{"formula": "ZrO2 in the tetragonal P42/nmc structure with Ba replacing 3.12% of the cations, charge-balanced by vacancies on 1.56% of the O sites", "case": "clamped to the polar phase's (001) plane at +1% biaxial strain, in its own lowest orientation, one quasi-random Zr31BaO63 cell", "xc": "r2SCAN+rVV10", "remark": "this method missed its lab check; the tetragonal cell is distorted, and is tetragonal only on average; linear only in small fields", "mean static dielectric constant at fixed strain": 48.9, "static κ normal to the film at fixed strain, in-plane fourfold axis": 46.0, "lowest principal static κ at fixed strain": 20.3, "intermediate principal value of the clamped static dielectric tensor": 44.3, "maximum principal static dielectric constant, strain-clamped": 82.1}
{"formula": "Ti(N(CH3)2)3Cp(NH) adsorbed on N/Ti-terminated TiN(100)", "xc": "r2SCAN+rVV10//rev-vdW-DF2", "remark": "the same calculation in rev-vdW-DF2 missed its lab check", "E_f (vs. Ti(s), CH4(g), NH3(g), H2(g)) [eV]": 8.71}
{"formula": "ZnO", "sg": "P6_3mc, hexagonal", "case": "wurtzite structure, in tension along [0001], other stresses relaxed", "xc": "RPBE", "remark": "the same calculation in r2SCAN missed its lab check", "ideal tensile strength (first maximum of the true stress) [GPa]": 17.3}
{"formula": "the gas-phase dissociative electron attachment e⁻ + CoO(OH) → CoO + OH⁻", "xc": "r2SCAN-D4//ωB97X-D3(BJ)", "remark": "not checked against measurements", "thermochemical threshold Eth(0 K) [eV]": 2.42}
{"formula": "EtNH2 adsorbed on amorphous HfO2 with 6.7 OH per nm²", "case": "coverage 0.84 per nm², intact", "xc": "r2SCAN+rVV10", "remark": "not checked against measurements; one small patch, and a learned potential made the glass", "electronic adsorption energy ΔE_ads, exothermic negative [eV]": -1.35}
{"formula": "PhSH adsorbed on amorphous SiO2 with 4.1 Si-CH3 per nm²", "case": "coverage 0.69 per nm², intact", "xc": "r2SCAN+rVV10", "remark": "one small patch, and a learned potential made the glass", "shortest non-bonded adsorbate C to surface H distance [Å]": 2.65}
{"formula": "regular Si–O bond near the a-SiO2/a-InGaZnO4 interface (model 2)", "case": "0.8 Å into the amorphous SiO2 from interface 2, total charge 0, reaction: Si-O + H2O → Si-OH + H-O", "xc": "HISS", "remark": "one path at one site in one model; an end point may not be fully relaxed; not checked against measurements", "initial-state energy relative to the isolated neutral site and gas-phase H2O [eV]": -0.09}
{"formula": "the gas-phase ion-pair formation e⁻ + BCl2(NSi2H6) → BCl2⁺ + NSi2H6⁻ + e⁻", "xc": "B2GP-PLYP-D3(BJ)//ωB97X-D3(BJ)", "remark": "not checked against measurements", "thermochemical threshold Eth(0 K) [eV]": 10.22}
{"formula": "Al3Ti", "sg": "I4/mmm", "case": "free-standing 0.65 nm diameter [100] nanowire, D022 structure, 8 atoms per repeat, as Al6Ti2", "xc": "PBEsol on rescaled r2SCAN geometries", "Fermi-level DOS per atom [states/(eV atom)]": 0.950}
{"formula": "amorphous In-Ga-Zn-O (In:Ga:Zn = 1:2:1)", "case": "O vacancy (charge +1; the missing O was bonded to 1 In, 1 Ga and 1 Zn; nearest metals Ga at 1.9 Å, Zn at 2.3 Å, In at 2.5 Å, Ga at 3.2 Å and Zn at 3.2 Å)", "xc": "LAK on r2SCAN geometries", "remark": "not checked against measurements; a learned potential made the glass; this form is never the stable one in HSE06", "In, Ga and H hyperfine-induced ESR width (SD of the full spectrum about its centre) [mT]": 86.5, "second-moment width √M2 of the full In, Ga and H ESR hyperfine envelope omitting the nucleus with the largest share of M2 [mT]": 22.5, "spin PR (fraction of the ~170-atom supercell)": 0.039}
{"formula": "amorphous Ta2O5 with 4.7×10¹⁴ OH/cm²", "case": "inhibitor layer of acetic acid (bound by AcOH + OH* → C2H3O2* + H2O), 1.27 nm² cell, 0.8 molecules per nm²", "xc": "r2SCAN+rVV10", "remark": "one patch of a glass that a learned potential made; the slab has a lower form", "mean d_O-Ta at the adsorbate-surface interface [Å]": 2.05, "average total Bader charge of the largest chemisorbed fragment of a molecule [e]": -0.70, "μ_cell(inhibited) − μ_cell(uninhibited), positive for the positive end outward [e Å]": -0.37}
{"formula": "bare Ru(0001) surface", "case": "reaction [C6H15O3Si]* + HfCl4 → Cl* + [C6H15O3Si]HfCl3* at a full inhibitor layer of trimethoxy(propyl)silane (bound by Si(nPr)(OMe)3 → SiC6H15O3* + ½ H2; 1.9 per nm²), 1.57 nm² cell, gas at 10 Pa", "xc": "transition-state theory on optB88-vdW//r2SCAN+rVV10", "remark": "not checked against measurements; from a constrained structure, not a true saddle; with estimated vibrations", "base-10 logarithm of the unimolecular rate constant from the adsorbed state in s⁻¹ at 250 °C": 5.0}
{"formula": "the aqueous cleavage of the Si-N bond of Si(NH2)3-NH2 (a cluster model of silicon nitride) by F⁻", "case": "3 further explicit waters, etchant at 1 mol/L, associative path", "xc": "PBE0-D3(BJ)/SMD//B3LYP-D4", "remark": "this method missed its lab check", "ΔGRC relative to isolated reactants (T = 25 °C) [kJ/mol]": 21.3, "Gibbs free energy of the first transition state (Si-F bond formation) relative to the separated reactants at 25 °C [kJ/mol]": 75.1, "Gibbs free energy at 25 °C of adduct intermediate Int1 referenced to the infinitely separated reactants [kJ/mol]": 52.0, "G_rel of the 2nd TS (H transfer, 25 °C, reference: reactants at infinite separation) [kJ/mol]": 49.8, "G(INT2, adduct) − G(separated reactants) at 25 °C [kJ/mol]": 36.7, "Gibbs free energy of TS3 (Si-N bond cleavage) relative to the separated reactants at 25 °C [kJ/mol]": 62.4}
{"formula": "monoclinic ZrO2", "sg": "P21/c", "case": "interstitial O next to interstitial O, charge +2", "xc": "r2SCAN", "remark": "such values missed their lab check, which had only other elements", "initial-state chemical shift of the Zr 3d binding energy with respect to the defect-free host, averaged over 2 atoms located 2.2 Å from the center of the defect [eV]": 0.65, "Zr 3d binding energy shift relative to defect-free bulk in the initial-state approximation (single atom 3.6 Å from the defect centre) [eV]": 0.57, "Zr 3d binding energy shift relative to defect-free bulk in the initial-state approximation (single atom 3.9 Å from the defect centre) [eV]": 0.39}
{"formula": "one CO molecule on free-standing monolayer h-BN with a triangular nine-atom hole (six B and three N) whose 9 rim atoms each carry one H", "xc": "RPBE-D3(0) on r2SCAN+rVV10 geometries", "remark": "r2SCAN+rVV10 missed its lab check on the few such cases measured; partly strain, at r2SCAN+rVV10's lattice constant; only a gas that has settled in a well meets a barrier", "permeation TS energy (gas-phase reference) [eV]": -0.051}
{"formula": "2nd intermediate of Si-O scission in SiO2 wet etching (etchant H2SO4, water solvent, cluster model SiF3-OSi(OH)3)", "case": "3 further explicit waters, etchant at 1 mol/L, its parts already together, associative path; at this point: adduct", "xc": "B3LYP-D4/C-PCM", "Si–O(leaving group) distance [Å]": 1.717}
{"formula": "interstitial O in amorphous InGaZnO4 (cooled at 270 K/ps)", "case": "mean over sites", "xc": "HISS", "remark": "a learned potential made the glass; not checked against measurements, and a related check on crystals missed", "(0/2−) thermodynamic transition level below the conduction band edge [eV]": 1.44, "(0/2−) thermodynamic transition level above the valence band edge [eV]": 1.94}
{"formula": "Ir3Ta", "sg": "Pm-3m", "case": "superlattice extrinsic stacking fault on (111), with a shift of 1/3[-1-12] on each of two neighbouring planes", "xc": "RPBE on r2SCAN geometries", "remark": "the same calculation in r2SCAN missed its lab check", "planar fault energy [mJ/m²]": 54.0}
{"formula": "elementary step Al(iPr-MeAMD)(C2H5)* → Al(C2H5)* + iPr-MeAMD* over NiAl(110) with mixed Al/Ni termination", "case": "iPr-amd: N,N'-diisopropylacetamidinate", "xc": "optB88-vdW//rev-vdW-DF2", "remark": "this method puts whole depositions too far uphill", "reaction energy relative to isolated adsorbed species, without coadsorbate interactions [eV]": 0.48}
{"formula": "amorphous In-Ga-Zn oxide (In:Ga:Zn = 1:3:2)", "case": "Ga atom (bonded to 4 O; 3.76 Å from the defect) at interstitial H (charge -1; as a hydroxyl; nearest metals Ga at 2.4 Å, Zn at 2.7 Å, Ga at 2.9 Å, In at 3.1 Å and In at 3.2 Å)", "xc": "HSE06 on r2SCAN geometries", "remark": "such values missed their lab check; a learned potential made the glass; metals trap two of the electrons, and in HSE06 such forms are almost never as stable as charge +1; includes a lasting rearrangement of the glass", "⁷¹Ga quadrupolar coupling constant C_Q [MHz]": -13.7}
{"formula": "t-phase ZrO2 (space group P42/nmc) with 3.12 cation% Ba and 6.25 cation% Ta", "case": "stress-free, one quasi-random Zr29Ta2BaO64 cell", "xc": "HSE06", "remark": "not checked against measurements; the tetragonal cell is distorted, and is tetragonal only on average", "mean high-frequency relative permittivity": 4.63}
{"formula": "Ge-substituted Hf0.5Zr0.5O2 (monoclinic, P21/c) with a Ge cation fraction of 18.8%", "case": "stress-free, one quasi-random Hf13Zr13Ge6O64 cell", "xc": "r2SCAN+rVV10", "remark": "not checked against measurements; the monoclinic phase is strongly distorted", "mean high-frequency relative permittivity": 4.62}
{"formula": "gas-phase NH3⁺ formation via e⁻ + TaCl5(NH3) → TaCl5 + NH3⁺ + 2e⁻", "xc": "B2GP-PLYP-D3(BJ)//ωB97X-D3(BJ)", "remark": "not checked against measurements", "thermochemical threshold Eth(0 K) [eV]": 11.28}
{"formula": "gallium-doped Hf0.5Zr0.5O2, antipolar orthorhombic phase (Pbca), 6.25% of cation sites doped, 1.56% of oxygen sites vacant as compensation", "case": "clamped to the polar phase's (111) plane at -3% biaxial strain, in its own lowest orientation, one quasi-random Hf15Zr15Ga2O63 cell", "xc": "r2SCAN+rVV10", "remark": "not checked against measurements", "calculated VBM–CBM gap (counting any defect levels) [eV]": 3.81}
{"formula": "MoO2F adsorbed on Mo(321)", "xc": "rev-vdW-DF2", "shortest bond from adsorbate Mo to surface Mo [Å]": 2.52, "shortest O–Mo bond length between adsorbate and surface [Å]": 2.01, "intramolecular Mo–F bond length of the adsorbed species [Å]": 1.92, "longest molybdenum-oxygen bond length in the adsorbate [Å]": 2.10}
{"formula": "Mo3Si", "sg": "Pm-3n", "case": "neutral Si vacancy, removed Si referred to the pure element", "xc": "RPBE on rescaled r2SCAN geometries", "remark": "not checked against measurements", "ΔEf [eV]": 3.50}
{"formula": "hydroxylated bixbyite In2O3(111), with 3.4 bridging OH per nm²", "case": "O atom (in ClMoO2; bonded to Mo, and to In of the surface; one of 2 alike) of the adsorbed product of the step O-H* + MoO2Cl2 → O-MoO2Cl* + HCl, coverage 0.56 per nm²", "xc": "HSE06 ΔSCF on r2SCAN+rVV10 geometries", "remark": "not checked against measurements; the product may have lower forms; less sure, as electrons probably drifted into a level that the hole pulls down", "O 1s binding energy shift relative to O bonded to Mo in gas-phase MoO2Cl2 [eV]": -2.48}
{"formula": "a-GaZnO (Ga:Zn = 1:1)", "case": "O atom (bonded to 2 Ga and 2 Zn; 2.43 Å from the defect) at interstitial H (charge -1; as a hydroxyl; nearest metals Ga at 2.4 Å, Zn at 2.4 Å, Zn at 2.7 Å, Zn at 3.1 Å and Zn at 3.2 Å)", "xc": "LAK on r2SCAN geometries", "remark": "such values missed their lab check; a learned potential made the glass; metals trap two of the electrons, and in HSE06 such forms are almost never as stable as charge +1; includes a lasting rearrangement of the glass", "C_Q (e²qQ/h) of ¹⁷O [MHz]": 1.68}
{"formula": "gaseous Zr(NH2)(NMe2)", "case": "name: amido(dimethylamido)zirconium", "xc": "B2GP-PLYP-D3(BJ)//ωB97X-D3(BJ)", "remark": "not checked against measurements; spin-contaminated", "negative-ion vertical detachment energy [eV]": 0.46}
{"formula": "amorphous Si3N4 with 4.3 NH2 and 4.3 NH per nm²", "case": "reaction [C2H3O2]* + Hf(NMe2)4 → NMe2* + [C2H3O2]Hf(NMe2)3 (Hf(NMe2)4 = tetrakis(dimethylamido)hafnium) at a full inhibitor layer of acetic acid (bound by AcOH + NH2* → C2H3O2* + NH3; 4.3 per nm²), 1.16 nm² cell", "xc": "r2SCAN+rVV10", "remark": "an unconfirmed saddle; one patch of a glass that a learned potential made; the slab has a lower form", "partial charge of the reacting Si atom at the transition state from Bader analysis [e]": 3.17, "partial charge of the reacting O atom at the transition state from Bader analysis [e]": -1.40, "partial charge of the reacting Hf atom at the transition state from Bader analysis [e]": 2.46, "partial charge of the reacting N atom at the transition state from Bader analysis [e]": -1.19}
{"formula": "SnO2 (P42/mnm) with W on 6.25% of the Sn sites (1.7×10²¹ cm⁻³)", "case": "periodic array of neutral dopants, at the undoped r2SCAN lattice, no spin-orbit coupling", "xc": "r2SCAN", "remark": "the same calculation in HSE06 missed its lab check; dopant states pin the Fermi level, so the carrier count is an estimate", "optical effective mass along the c axis (undoped host, rigid bands, same electron concentration) [mₑ]": 0.337, "optical effective mass normal to c of the undoped host at the same electron density in the rigid-band approximation [mₑ]": 0.410}
{"formula": "the aqueous conversion of [Co(C6H4O2)(H2O)4] (octahedral, quartet, ligand bound by 2 phenolic O) to [Co(C6H4O2)(H2O)3] (trigonal bipyramidal, quartet, ligand bound by 2 phenolic O)", "case": "balanced by liquid water; ligand, in any protonation state: catecholate", "xc": "PBE0-D3(BJ)/SMD//B3LYP-D4 with no outer waters", "remark": "not checked against measurements", "standard Gibbs energy difference (products − reactants) at 25 °C [kJ/mol]": -4.9}